Simulation summary

r2SCAN+rVV10 predicts that monoclinic K2InNpBr8 (space group P2/m) has a minimum In–Br interatomic distance of 2.58 Å, a minimum Np–Br interatomic distance of 2.83 Å and a minimum K–Br interatomic distance of 3.13 Å.

r2SCAN+rVV10 predicts that monoclinic ordered TiTe0.5Se1.5 (space group Pm) has a volume-specific absorption cross-section σ_abs/V of a small sphere in H₂O (400–700 nm) of 15 μm²/μm³ and a volume-specific absorption cross-section σ_abs/V of a small sphere in H₂O (700–1350 nm) of 5.3 μm²/μm³.